We ran HSE06 hybrid DFT on Mg1 Se3 Si1 Te1 Tl2 [Cm] and found that its energy relative to the composition-weighted average of MgTl₂SiTe₄ and MgTl₂SiSe₄ in their I-42m forms is 2.781 meV atom⁻¹.
We ran HSEsol on Mg1 Se1 Si1 Te3 Tl2 [Cm] (remark: doubtful: it includes the strain energy of another functional's geometry) and found that its energy relative to the composition-weighted average of MgTl₂SiTe₄ and MgTl₂SiSe₄ in their I-42m forms is 4.346 meV atom⁻¹.